crystal  symmetry  system  method  remark  result
(101) facet of SiO2 (α-cristobalite) terminated by NH2 at an areal density of 4.9 nm⁻²  -  band of the scissor of NH2 bonded to Si (the higher in wavenumber of 2 such; 4 modes per cell), supercell cross-section 1.6 nm²  rev-vdW-DF2  such values missed their lab check in r2SCAN+rVV10; one of several forms of this termination  intensity-weighted mean harmonic frequency 1553 cm^-1
α-aluminum oxide  -  Mg replacing Al next to a H interstitial, charge +2, C1 symmetry, local vibrational mode: the 2nd highest of 3, a bend or wag of H across its bond to O  RPBE at r²SCAN's lattice  -  harmonic vibrational wavenumber 1248 cm^-1
clean Si(001)-2×1  -  band of the bend of SiH bonded to three Si (2 modes per cell) at the reacting site after the step GeH4(g) → GeH3* + H* (at neighbouring atoms of two dimers in one row (bare Si and bare Ge)), 2.4 nm² cell  r²SCAN+rVV10  the product may have lower forms  intensity-weighted mean harmonic frequency 624 cm^-1; harmonic frequency ω of the deuterated analog (D for H) 459 cm^-1
hydroxylated monoclinic HfO2(-111), with 2.3 terminal OH and 2.3 bridging OH per nm²  -  band of the antisymmetric deformation of CH3 bonded to Si (6 modes per cell) at the reacting site after the step O-H* + SiMe3Cl → O-SiMe3* + HCl, 1.3 nm² cell  GGA-PBEsol  such values missed their lab check in r2SCAN+rVV10; the product may have lower forms  intensity-weighted mean harmonic frequency 1392 cm^-1
Si2N2O  Cmc21  B on Si's site next to interstitial H, charge 0, C1 symmetry, local vibrational mode: the 2nd highest of 2, in a phonon gap  PBEsol at r²SCAN's lattice  its lab check passed, but had no case like this  harmonic vibrational wavenumber 828 cm^-1
gaseous PtH2⁺  -  doublet, cation of: platinum dihydride  ωB97X-D3(BJ)  -  harmonic normal-mode frequency no. 1 of 3 counted from the lowest 767 cm^-1; harmonic normal-mode frequency no. 2 of 3 counted from the lowest 2459 cm^-1; harmonic normal-mode frequency no. 3 of 3 counted from the lowest 2490 cm^-1
β-Si3N4(0001) with 6.0 NH2 and 6.0 NH per nm²  -  band of the antisymmetric C-H stretch of CH3 bonded to Si (4 modes per cell) at the reacting site after the step N-H* + SiMe2(NMe2)2 → N-SiMe2(NMe2)* + HNMe2, 1.5 nm² cell  rev-vdW-DF2  such values missed their lab check in r2SCAN+rVV10; the product may have lower forms  intensity-weighted mean harmonic frequency 3003 cm^-1
HfZrO4  Pc  C on O's site next to Si on Hf's site, polar orthorhombic phase, Hf and Zr in alternate (001) planes, charge +4, at a 4-fold site of O, C1 symmetry, local vibrational mode: the 2nd highest of 5, mainly a stretch of O-C  PBEsol at r²SCAN's lattice  its lab check passed, but had no case like this  harmonic vibrational wavenumber 1380 cm^-1
wurtzite GaN  P63mc  Li on Ga's site next to interstitial H, charge -1, C3v symmetry, local vibrational mode: the 3rd highest of 6, mostly of atoms other than the defect's H and Li, in a phonon gap  RPBE at r²SCAN's lattice  its lab check passed, but had no case like this  harmonic vibrational wavenumber 507 cm^-1
4H-silicon carbide  -  Si on the C site next to an O interstitial, 4H polytype, charge 0, C1 symmetry, local vibrational mode: the 2nd highest of 3 found about its light atoms, an asymmetric Si-Si-Si stretch, in a phonon gap  r²SCAN  its lab check passed, but had no case like this; the structure changed as it relaxed  harmonic vibrational wavenumber 700 cm^-1; wavenumber ν̃ in the harmonic approximation (Si-30 replacing Si-28 on the defect's Si site) 689 cm^-1; harmonic wavenumber (³⁰Si in place of ²⁸Si at a Si 2.13 Å from the defect's Si) 694 cm-1
IGZO  P2/m, no. 10  O vacancy next to a H interstitial, Ga and Zn ordered in rows, charge +1, Cs symmetry, local vibrational mode: the 2nd highest of 3  PBEsol at r²SCAN's lattice  -  harmonic vibrational frequency (84-site supercell, single k-point) 854 cm^-1
gaseous OsOF2⁻  -  doublet, anion of: difluorooxoosmium  ωB97X-D3(BJ)  -  harmonic normal-mode frequency no. 1 of 6 counted from the lowest 94 cm^-1; harmonic normal-mode frequency no. 2 of 6 counted from the lowest 132 cm^-1; harmonic normal-mode frequency no. 3 of 6 counted from the lowest 287 cm^-1; harmonic normal-mode frequency no. 4 of 6 counted from the lowest 488 cm^-1; harmonic normal-mode frequency no. 5 of 6 counted from the lowest 590 cm^-1; harmonic normal-mode frequency no. 6 of 6 counted from the lowest 1025 cm^-1